DFT results

- fluorite HfH2 (Fm-3m): PBEsol lowest optical phonon at the zone centre (negative if imaginary) 1115 cm⁻¹
- CsAgO (No. 139), ε$_{biax}$ = -1% in the (001) plane: PBE lowest optical phonon at the zone centre (negative if imaginary) 33.99 cm⁻¹
- RbK2Mn2F7 (I4/mmm), +1.5% biaxial strain in the (001) plane: PBE (remark: not the ground state) lowest optical phonon at the zone centre (negative if imaginary) 55.67 cm⁻¹
- CdSeO4 (Cmcm): r²SCAN lowest optical phonon at the zone centre (negative if imaginary) 56.19 cm⁻¹
- Zn$_{3}$S$_{2}$Se (No. 119): MACE-MPA-0 (machine-learned potential) lowest optical phonon at the zone centre (negative if imaginary) 71.72 cm⁻¹
- ordered Cd$_{0.5}$Hg$_{0.5}$S$_{0.5}$Se$_{0.5}$ (No. 160), uniaxially strained by -1% along [0001]: r²SCAN lowest optical phonon at the zone centre (negative if imaginary) 24.47 cm⁻¹
- LiInCl$_{4}$ (No. 166): PBEsol lowest optical phonon at the zone centre (negative if imaginary) -89.16 cm⁻¹
- Sc2O3 (P-3m1): MACE-MPA-0+D3(BJ) (machine-learned potential) lowest optical phonon at the zone centre (negative if imaginary) 186.9 cm⁻¹
- ordered Sc$_{0.5}$Ga$_{0.5}$N (No. 59): PBE lowest optical phonon at the zone centre (negative if imaginary) -60.74 cm⁻¹, mean electronic relative permittivity 9.255, long-wavelength refractive index (mean over directions) 3.042
- Ta$_{2}$WN$_{3}$ (No. 143): MACE-MPA-0 (machine-learned potential) lowest optical phonon at the zone centre (negative if imaginary) 63.11 cm⁻¹
- ordered Ge$_{0.125}$Si$_{0.875}$ (No. 215), ε$_{biax}$ = -3.6% in the (001) plane: r²SCAN lowest optical phonon at the zone centre (negative if imaginary) 115.0 cm⁻¹
- K2S (Fm-3m): PBE+D3(BJ) lowest optical phonon at the zone centre (negative if imaginary) 130.6 cm⁻¹
- gahnite (ZnAl$_{2}$O$_{4}$), +3% biaxial strain in (001), no Poisson relaxation: PBE lowest optical phonon at the zone centre (negative if imaginary) 170.2 cm⁻¹, mean electronic relative permittivity 3.558, long-wavelength refractive index (mean over directions) 1.886, birefringence (extraordinary less ordinary index) -0.016; vs measured: unstrained ZnAl2O4 (gahnite (spinel), Fd-3m): refractive index 1.805 (at 589 nm, natural mineral)
- rock-salt NbC, +2.4% biaxial strain in (001), no Poisson relaxation: PET-MAD-S 1.6 (machine-learned potential) lowest optical phonon at the zone centre (negative if imaginary) 384.1 cm⁻¹
- ZrO$_{2}$ (No. 137), uniaxially strained by +3% along [001]: rigid-ion Morse (force field) (remark: doubtful: this method may have relaxed the cell to another structure than the given one) lowest optical phonon at the zone centre (negative if imaginary) 404.4 cm⁻¹
- ordered Mg$_{0.25}$Cd$_{0.25}$Zn$_{0.5}$S (No. 6): PET-OMAD-S+D3(BJ) (machine-learned potential) lowest optical phonon at the zone centre (negative if imaginary) 44.47 cm⁻¹
- hexagonal Rb$_{3}$Sb: revPBE+D3 lowest optical phonon at the zone centre (negative if imaginary) 30.71 cm⁻¹
- LiNiAsO$_{4}$ (No. 82): PET-OMat-S (machine-learned potential) lowest optical phonon at the zone centre (negative if imaginary) 122.0 cm⁻¹
- CdHfNSb (No. 156): PBE lowest optical phonon at the zone centre (negative if imaginary) 59.21 cm⁻¹
- theta-TaN (No. 187), uniaxially strained by +3.6% along [0001]: PET-OMat-S (machine-learned potential) lowest optical phonon at the zone centre (negative if imaginary) 479.9 cm⁻¹
- PbFI, sheet, -1.5% biaxial strain in its plane: SevenNet-l3i5 (machine-learned potential) lowest optical phonon at the zone centre (negative if imaginary) 38.24 cm⁻¹
- WS$_{2}$ (No. 194), uniaxially strained by +1% along [11$\bar{2}$0]: PET-OMAD-S+D3(BJ) (machine-learned potential) lowest optical phonon at the zone centre (negative if imaginary) 33.46 cm⁻¹
- HfTaC$_{2}$ (No. 123): AM05 lowest optical phonon at the zone centre (negative if imaginary) 163.1 cm⁻¹
- A7 Sb, [0001], [1$\bar{1}$00] shear strain component = +4.5%: PBEsol lowest optical phonon at the zone centre (negative if imaginary) 73.67 cm⁻¹
- Mo2RhNiAl4 (R-3m): LDA lowest optical phonon at the zone centre (negative if imaginary) 84.88 cm⁻¹
- wurtzite BeS (No. 186): PBE lowest optical phonon at the zone centre (negative if imaginary) 162.1 cm⁻¹, mean electronic relative permittivity 5.270, long-wavelength refractive index (mean over directions) 2.296, birefringence (extraordinary less ordinary index) 0.026
- ordered Mg$_{0.5}$Zn$_{0.5}$O (No. 156): PBE lowest optical phonon at the zone centre (negative if imaginary) 129.8 cm⁻¹, mean electronic relative permittivity 3.765, long-wavelength refractive index (mean over directions) 1.940
- InBPSb (R3m): PET-OMat-S+D3(BJ) (machine-learned potential) lowest optical phonon at the zone centre (negative if imaginary) 69.13 cm⁻¹
- K2Ag2SeTe (P4mm), +0.8% uniaxial strain along [001]: PBE lowest optical phonon at the zone centre (negative if imaginary) 11.95 cm⁻¹
- LaLuO$_{3}$ (No. 156), uniaxially strained by +1.6% along [0001]: PBE lowest optical phonon at the zone centre (negative if imaginary) 91.51 cm⁻¹, mean electronic relative permittivity 4.476
- ordered MgSn$_{0.5}$Si$_{0.5}$N$_{2}$ (No. 82), uniaxially strained by +0.75% along [100]: LDA lowest optical phonon at the zone centre (negative if imaginary) 230.5 cm⁻¹
- Ga$_{3}$Al$_{3}$As$_{5}$Sb (No. 156), ε$_{biax}$ = -2% in the (0001) plane: r²SCAN lowest optical phonon at the zone centre (negative if imaginary) 38.52 cm⁻¹